According to r2SCAN+rVV10, C₉H₁₁NO₆S (P1̄) has a C11 of 28.7 GPa, a C12 of 8.0 GPa, a C13 of 9.2 GPa, a C22 of 23.2 GPa, a C23 of 17.4 GPa and a C33 of 38.5 GPa.

At the r2SCAN meta-GGA level, Ga₅Mg (Cmmm) (remark: elastically unstable) shows a C44 of -3.1 GPa, a C55 of 10.1 GPa and a C66 of -6.7 GPa.